| compound | symmetry | system | functional | result |
|---|---|---|---|---|
| AlIrO3 | C2/m, no. 12 | - | r2SCAN | computed E_g^dir 2.01 eV |
| Bi3SbTe6 | C2/m, no. 12 | - | r2SCAN+rVV10 | atomic volume 35.2 Å^3/atom |
| La3Re3O11 | Pn-3, no. 201 | - | PBEsol | compression modulus 180 GPa |
| Li3Pd2Ga4 | P-3m1, no. 164 | - | r2SCAN | formation energy -0.54 eV per atom |
| Pa2AsS | R-3m, no. 166 | - | r2SCAN | ρ_calc 10.53 g/cm³; E_compound − E_competing phases -6 meV atom⁻¹; E_coh 6.12 eV per atom; N(E_F) 1.31 per eV per atom |
| Mo4Ir5Ge | P4/mmm, no. 123 | - | r2SCAN | formation energy 0.01 eV per atom |
| YMnSiO5 | C2/c, no. 15 | - | r2SCAN | E(lowest non-FM order) − E(FM) -9 meV per magnetic atom |
| RbBaNbO4 | P2_12_12_1, no. 19 | - | HSE06 | computed bandgap 5.95 eV |
| ThMnAlGe | Cmcm, no. 63 | - | r2SCAN | atomic volume 20.6 Å^3/atom |
| Sr3MoTe5 | Pma2, no. 28 | - | r2SCAN | total magnetic moment per atom 0.00 μB per atom |
| LaScC2 | C2/m, no. 12 | nonmagnetic calculation | r2SCAN+rVV10 | computed bandgap 0.00 eV |
| TbTiTaN4 | P4/nmm | - | r2SCAN | ρ_calc 8.56 g/cm³; E_compound − E_competing phases 75 meV atom⁻¹; N(E_F) 0.14 per eV per atom |
| SrAg2SnO4 | I4/mmm | - | r2SCAN | total magnetic moment per atom 0.00 μB per atom |
| Zn2Al2O5 | I212121 | - | r2SCAN | atomic volume 9.5 Å^3/atom |
| Ga2V3S6 | R32, no. 155 | double counting: fixed, bands: pbesol, kelvin: 600 | PBEsol+DMFT at 600 K with a fixed double counting, paramagnetic | paramagnetic DMFT band gap 0.0 eV; effective mass enhancement from dynamical mean-field theory 1.33; DMFT-calculated electronic heat capacity coefficient per f.u. 12.7 mJ/(mol K²); largest dynamically screened local magnetic moment along a single axis in the paramagnetic phase (DMFT) 0.25 μB; largest DMFT instantaneous on-site magnetic moment (z component) 1.84 μB |
| Sr2Y2CP2 | I4/mmm | - | r2SCAN+rVV10 | computed bandgap 0.00 eV |